Calculations on a Si dangling bond (backed by three O) near the interface of SiO2 on Si0.75Ge0.25(001) strained to Si (3.6 Å into the amorphous SiO2 from interface 2, total charge 0, reaction: Si-F + H2O → Si-OH + HF) with r2SCAN+rVV10 + transition-state theory with a kT/h prefactor (remark: one path at one site in one model; the products have a lower arrangement; not checked against measurements) yield a log10 of the ZPE-corrected reverse rate constant in s⁻¹ at 125 °C of 6.0 and a log10 of the ZPE-corrected reverse rate constant in s⁻¹ at 400 °C of 9.0. With HSE06 + transition-state theory with a kT/h prefactor, we obtain for a Si dangling bond (backed by three Si, a centre of the Pb family) near the interface of Si(110)/SiO$_{2}$ interface (0.7 Å into the Si from interface 2, total charge 0, reaction: Si• + H2O → Si-OH + H) (remark: one path at one site in one model; the bonds that change differ from those named; the released atom ends up bonded, not free; the products have a lower arrangement; not checked against measurements) a log10 of the ZPE-corrected reverse rate constant in s⁻¹ at 125 °C of 6.8 and a log10 of the ZPE-corrected reverse rate constant in s⁻¹ at 400 °C of 9.5. Calculations on a Si dangling bond (backed by three Si, a model of the Pb1 centre) near the interface of Si(001)/Si$_{4}$O$_{5}$N$_{2}$ interface (1.0 Å into the Si from interface 2, total charge -1, reaction: Si-H → bare Si + H in a nearby bond) with HSE06 + transition-state theory with a kT/h prefactor (remark: one path at one site in one model; the products have a lower arrangement; a carrier stays in the bands, so the reacting atoms have another charge; this method missed its lab check) yield a log10 of the ZPE-corrected reverse rate constant in s⁻¹ at 125 °C of 9.2 and a log10 of the ZPE-corrected reverse rate constant in s⁻¹ at 400 °C of 10.9. With HSE06 + transition-state theory with a kT/h prefactor, we obtain for a C dangling bond (backed by three Si) near the interface of SiO2 on the polar faces of 4H-SiC (0.8 Å into the 4H-SiC from interface 2, the C face, (000-1), of 4H-SiC against SiO2, total charge 0, reaction: C-F + H2O → C-OH + HF) (remark: one path at one site in one model; not checked against measurements) a log10 of the ZPE-corrected reverse rate constant in s⁻¹ at 125 °C of -36.5 and a log10 of the ZPE-corrected reverse rate constant in s⁻¹ at 400 °C of -16.1. With HSE06 + transition-state theory with a kT/h prefactor, we obtain for an unsaturated As bond with As, Ga and In back-bonds, one each, near the interface of Al$_{2}$O$_{3}$ on As-terminated In$_{0.5}$Ga$_{0.5}$As(001) (1.3 Å into the In0.5Ga0.5As from interface 1, the upper As-terminated (001) face of In0.5Ga0.5As against Al2O3, total charge +1, reaction: As-H + H in a bond of the channel → bare As + H2) (remark: one path at one site in one model; the bonds that change differ from those named; not checked against measurements) a log10 of the ZPE-corrected reverse rate constant in s⁻¹ at 125 °C of 4.7 and a log10 of the ZPE-corrected reverse rate constant in s⁻¹ at 400 °C of 8.3. Calculations on a Ge dangling bond bonded to two Si atoms and one Ge atom near the interface between SiO$_{2}$ and fully relaxed Si$_{0.5}$Ge$_{0.5}$(001) (0.9 Å into the Si0.5Ge0.5 from interface 1, total charge 0, reaction: Ge• + H2O → Ge-OH + H) with r2SCAN + transition-state theory with a kT/h prefactor (remark: one path at one site in one model; the released atom ends up bonded, not free; the products have a lower arrangement; not checked against measurements) yield a log10 of the ZPE-corrected reverse rate constant in s⁻¹ at 125 °C of 8.4 and a log10 of the ZPE-corrected reverse rate constant in s⁻¹ at 400 °C of 10.5. Calculations on ordinary oxygen site in the vicinity of the interface of amorphous Al$_{2}$O$_{3}$ on amorphous InGaZn$_{4}$O$_{7}$ (1.4 Å into the amorphous InGaZn4O7 from interface 2, total charge +1, reaction: O-H → H on another O, sought towards the channel's middle) with HISS + transition-state theory with a kT/h prefactor (remark: one path at one site in one model; not checked against measurements) yield a log10 of the ZPE-corrected reverse rate constant in s⁻¹ at 125 °C of 5.7 and a log10 of the ZPE-corrected reverse rate constant in s⁻¹ at 400 °C of 8.9. Calculations on missing O atom near the interface of amorphous HfO$_{2}$ with amorphous InGaZnO$_{4}$ (0.7 Å into the amorphous HfO2 from interface 2, total charge 0, reaction: the O vacancy + H2 → 2 H on its cations) with r2SCAN + transition-state theory with a kT/h prefactor (remark: one path at one site in one model; a lower spin state wasn't relaxed; not checked against measurements) yield a log10 of the ZPE-corrected reverse rate constant in s⁻¹ at 125 °C of 2.4 and a log10 of the ZPE-corrected reverse rate constant in s⁻¹ at 400 °C of 6.9.